Relaxed structures from a DFT study of Si on La's site next to Si on La's site in La2O3 (P-3m1)

They can include metastable forms, forms that only their symmetry keeps from distorting, and reference structures, such as a clean host or a free molecule. Many lattices were held, and may come from another functional. Learned potentials proposed many of the starting structures, and made any amorphous part.

A supercell with the defect (26 La, 42 O and 2 Si atoms), relaxed in PBEsol:
70
Lattice="9.8381 -3.408 0 1.9676 -10.224 -6.127 -1.9676 10.224 -6.127" pbc="T T T"
La 5.871 -1.173 -10.686
La 1.826 -1.139 -10.732
La -0.013 2.262 -10.654
La 7.794 -4.582 -10.639
O 3.851 -2.266 -10.152
O 5.878 1.156 -10.162
O 9.778 -5.778 -10.067
O 7.848 -2.238 -9.988
O 1.882 1.121 -9.961
O 9.984 -8.118 -8.383
O 3.903 -4.544 -8.387
O 1.933 -1.152 -8.351
O 3.848 2.265 -8.37
O 5.796 -1.155 -8.304
O 7.883 2.299 -8.322
O 7.741 -4.531 -8.21
O -0.057 2.296 -8.172
La 7.974 -9.129 -7.655
La 9.787 -5.762 -7.652
La 3.824 -2.295 -7.724
La 5.871 1.21 -7.697
La 3.993 4.54 -7.692
La 5.847 -5.822 -7.574
La 7.791 -2.25 -7.58
La 1.904 1.125 -7.571
La 0.013 4.591 -7.606
La 7.789 4.591 -7.557
La 2.068 -5.721 -7.488
O 7.852 -6.964 -6.365
O 6.119 -10.34 -6.34
O 5.947 3.516 -6.345
O 9.862 -3.907 -6.189
O 7.397 0.222 -6.179
O 2.374 3.69 -6.192
O 9.965 -10.292 -6.123
O 1.973 -3.45 -6.136
O -0.071 6.65 -6.07
O 3.987 -6.342 -6.034
O 3.698 0.129 -6.01
O 7.452 6.553 -5.981
O 3.911 6.763 -6.008
O 6.025 -3.216 -5.921
La 1.994 5.59 -4.673
La 5.803 -7.921 -4.61
La 3.979 -4.459 -4.582
La 7.979 -4.398 -4.642
La 1.876 -0.99 -4.588
La 5.933 -1.047 -4.648
La 7.872 2.134 -4.631
La 3.668 2.218 -4.573
La 9.878 -7.934 -4.547
O 1.333 1.484 -4.419
O 8.412 -1.929 -4.169
O 0.011 3.927 -4.182
O 6.027 -5.669 -4.033
O 1.964 -5.691 -3.897
O 3.881 -2.127 -3.93
O 5.79 1.242 -3.891
O 9.906 -5.652 -3.837
Si 0.006 2.285 -3.84
O 3.887 4.353 -3.78
O 7.921 -4.382 -2.303
O 6.073 -1.24 -2.257
O 3.944 -4.494 -2.2
O 0.05 2.271 -2.178
O 2.203 -0.686 -1.987
O 3.616 1.796 -2.028
La 4.061 -2.258 -1.574
La 8.016 -2.285 -1.359
Si 2.726 0.677 -1.042

A supercell with the defect (26 La, 42 O and 2 Si atoms), relaxed in RPBE:
70
Lattice="9.8381 -3.408 0 1.9676 -10.224 -6.127 -1.9676 10.224 -6.127" pbc="T T T"
La 5.896 -1.181 -10.687
La 1.855 -1.134 -10.739
La 0.024 2.249 -10.698
La 7.803 -4.589 -10.646
O 3.871 -2.271 -10.157
O 5.884 1.146 -10.169
O 9.797 -5.772 -10.067
O 7.875 -2.24 -9.995
O 1.895 1.118 -9.953
O 9.983 -8.12 -8.383
O 3.901 -4.547 -8.375
O 3.859 2.264 -8.356
O 1.955 -1.151 -8.328
O 5.817 -1.158 -8.293
O 7.884 2.316 -8.308
O 7.733 -4.542 -8.202
O -0.041 2.294 -8.157
La 3.85 -2.29 -7.695
La 5.873 1.2 -7.688
La 3.989 4.544 -7.69
La 7.97 -9.135 -7.64
La 5.839 -5.819 -7.565
La 9.802 -5.757 -7.648
La 7.827 -2.255 -7.562
La 0.008 4.572 -7.588
La 7.814 4.606 -7.557
La 2.065 -5.74 -7.507
La 1.902 1.133 -7.546
Si 4.655 -9.526 -7.163
O 6.089 -10.332 -6.321
O 7.857 -6.959 -6.331
O 5.938 3.509 -6.281
O 9.946 -10.29 -6.15
O 9.835 -3.862 -6.224
O 7.44 0.218 -6.184
O 2.344 3.686 -6.212
O 1.964 -3.435 -6.116
O -0.044 6.705 -6.089
O 3.95 -6.384 -6.022
O 3.763 0.103 -6.01
O 7.475 6.571 -5.99
O 3.919 6.757 -6.023
O 5.984 -3.231 -5.934
La 7.965 -4.416 -4.659
La 5.921 -1.048 -4.654
La 1.99 5.596 -4.673
La 5.808 -7.935 -4.62
La 9.879 -7.933 -4.556
La 3.959 -4.462 -4.587
La 1.879 -0.99 -4.591
La 7.86 2.147 -4.64
La 3.689 2.226 -4.585
O 1.338 1.483 -4.465
O 8.414 -1.925 -4.185
O 0.015 3.924 -4.188
O 6.019 -5.672 -4.048
O 1.953 -5.707 -3.901
O 9.91 -5.643 -3.853
O 3.86 -2.123 -3.922
O 5.788 1.248 -3.889
Si 0.017 2.277 -3.858
O 3.885 4.354 -3.783
O 7.918 -4.389 -2.311
O 6.063 -1.245 -2.255
O 3.937 -4.493 -2.199
O 0.098 2.236 -2.193
O 2.159 -0.667 -1.982
O 3.586 1.805 -2.026
La 4.034 -2.264 -1.553
La 8.016 -2.288 -1.376

A supercell with the defect (26 La, 42 O and 2 Si atoms), relaxed in r2SCAN:
70
Lattice="9.8381 -3.408 0 1.9676 -10.224 -6.127 -1.9676 10.224 -6.127" pbc="T T T"
La 5.896 -1.178 -10.688
La 1.855 -1.131 -10.735
La 0.022 2.249 -10.689
La 7.802 -4.593 -10.64
O 3.874 -2.276 -10.16
O 5.876 1.145 -10.167
O 9.798 -5.769 -10.063
O 7.871 -2.243 -9.993
O 1.892 1.119 -9.939
O 9.983 -8.119 -8.388
O 3.894 -4.554 -8.381
O 3.856 2.27 -8.36
O 1.961 -1.152 -8.331
O 5.818 -1.158 -8.298
O 7.875 2.319 -8.309
O 7.738 -4.543 -8.196
O -0.044 2.295 -8.166
La 3.853 -2.294 -7.695
La 5.865 1.198 -7.69
La 3.99 4.545 -7.691
La 7.979 -9.137 -7.641
La 5.839 -5.808 -7.557
La 9.81 -5.756 -7.647
La 7.824 -2.252 -7.56
La -0.005 4.571 -7.588
La 2.061 -5.741 -7.505
La 1.9 1.135 -7.542
Si 4.682 -9.537 -7.169
O 6.086 -10.328 -6.336
O 7.866 -6.952 -6.316
O 5.941 3.507 -6.27
O 9.852 -3.863 -6.224
O 7.438 0.22 -6.195
O 2.36 3.675 -6.203
O 9.937 -10.285 -6.147
O 1.963 -3.438 -6.118
O -0.05 6.716 -6.096
O 3.945 -6.371 -6.016
O 5.97 -3.24 -5.952
O 3.769 0.103 -6.01
O 7.463 6.563 -5.987
O 3.921 6.757 -6.037
La 7.97 -4.419 -4.662
La 5.922 -1.048 -4.654
La 1.984 5.588 -4.672
La 5.803 -7.93 -4.618
La 9.871 -7.93 -4.555
La 3.952 -4.461 -4.581
La 1.882 -0.981 -4.584
La 3.686 2.228 -4.578
La 7.854 2.152 -4.645
O 1.325 1.492 -4.457
O 8.416 -1.923 -4.212
O 0.008 3.916 -4.21
O 6.017 -5.667 -4.047
O 1.945 -5.704 -3.895
O 3.865 -2.124 -3.916
O 5.792 1.241 -3.887
Si 0.002 2.281 -3.877
O 9.916 -5.637 -3.849
O 3.881 4.357 -3.772
O 7.923 -4.39 -2.317
O 6.065 -1.243 -2.255
O 3.933 -4.502 -2.192
O 0.053 2.256 -2.223
O 2.183 -0.657 -1.982
O 3.597 1.793 -2.018
La 4.041 -2.273 -1.549
La 9.787 -5.616 -1.429
La 8.012 -2.294 -1.37
